Calculated properties

beta-Si3N4, Si-site B (BSi), charge 0, spin 1/2, about Cs symmetry, nucleus: N with 1 B at 1.58 Å and 2 Si at 1.73 Å, 2.64 Å from the atom with the most spin, mean of 2 alike by DD-PBE0 on HSE06 geometries → ¹⁴N isotropic hyperfine coupling constant 2.19 MHz, ¹⁴N dipolar HFCC A_dip (A∥ = A_iso + 2A_dip) 1.28 MHz, e²Qq/h (¹⁴N) -2.60 MHz, N↑ − N↓ in the atom's Voronoi cell 0.019 electrons
wurtzite GaN (P63mc), interstitial F, charge 0, spin 1/2, about Cs symmetry, nucleus: N with 4 Ga at 1.93 to 1.97 Å, 2.72 Å from the atom with the most spin by PBEsol on HSE06 geometries (remark: this charge is never the stable one) → ¹⁴N isotropic hyperfine coupling constant 13.5 MHz, ¹⁴N dipolar HFCC A_dip (A∥ = A_iso + 2A_dip) 5.18 MHz, e²Qq/h (¹⁴N) 0.14 MHz, N↑ − N↓ in the atom's Voronoi cell 0.100 electrons